Computed values

The band of the Si-O stretch of OH bonded to Si (mixed with the motion of the slab's own bonds; bend of OH bonded to Hf and Si; 6 modes per cell) at the reacting site after the step O-H* + Hf(OiPr)4 → O-Hf(OiPr)3* + iPrOH on α-cristobalite SiO2(101) surface with 4.9 single silanol groups per nm² (1.6 nm² supercell) was studied in PBEsol (remark: such values missed their lab check in r2SCAN+rVV10; another conformer than in r2SCAN+rVV10; the product may have lower forms), where its intensity-weighted mean harmonic frequency equals 957 cm^-1.
The band of the antisymmetric Mo-Cl stretch of Cl bonded to Hf and Mo (one mode per cell) at the reacting site after the step O-H* + MoOCl4 → O-MoOCl3* + HCl on OH-covered monoclinic HfO2(-111) (2.3 terminal OH nm⁻², 2.3 bridging OH nm⁻²) (1.3 nm² supercell) was studied in rev-vdW-DF2 (remark: such values missed their lab check in r2SCAN+rVV10; other bonds also changed, which the equation doesn't show; the product may have lower forms; less sure, as it couples to atoms that were held), where its harm. freq. equals 346 cm^-1.